## gaseous B(CF3)2, name: bis(trifluoromethyl)boron
CCSD(T)//ωB97X-D3(BJ) results
remark: not checked against measurements; a ground state's spin is unsure
adiabatic electron affinity: 2.13 eV
first VDE of the corresponding monoanion: 2.52 eV

## gaseous Sb(iPr)2, name: diisopropylantimony
ωB97M-V//ωB97X-D3(BJ) results
remark: not checked against measurements
adiabatic electron affinity: 1.08 eV

## gaseous Ni(CO)(NCMe), name: (acetonitrile)(carbonyl)nickel
ωB97M-V//ωB97X-D3(BJ) results
remark: not checked against measurements
adiabatic electron affinity (rearranged anion): 0.37 eV

## gaseous MoH2Cl4, name: tetrachlorodihydridomolybdenum
CCSD(T)//ωB97X-D3(BJ) results
remark: not checked against measurements; the neutral has a lower form; this method's vertical and adiabatic electronic energies are in an impossible order, so at least one is poor
adiabatic electron affinity (rearranged anion): 4.00 eV

## gaseous TaCl4(NCMe), name: (acetonitrile)tetrachlorotantalum
ωB97M-V//ωB97X-D3(BJ) results
remark: not checked against measurements
adiabatic electron affinity (rearranged anion): 2.67 eV

## gaseous Ti(O)H, name: hydridooxotitanium
ωB97M-V//ωB97X-D3(BJ) results
adiabatic electron affinity: 1.05 eV

## gaseous AuBr3, name: gold tribromide
B2GP-PLYP-D3(BJ)//ωB97X-D3(BJ) results
remark: this method's mean absolute error is over its lab check's limit
adiabatic electron affinity: 4.31 eV

## gaseous TaOF, name: fluorooxotantalum
r2SCAN-D4//ωB97X-D3(BJ) results
remark: not checked against measurements; lacks much of the ion's spin-orbit lowering
adiabatic electron affinity: 1.56 eV

## gaseous SiCl2(PMe3), name: dichloro(trimethylphosphine)silicon
PBE0-D3(BJ)//ωB97X-D3(BJ) results
remark: not checked against measurements
adiabatic electron affinity (anion is a weakly bound complex of fragments): 0.36 eV
anion vertical detachment energy (anion consists of loosely bound fragments): 1.80 eV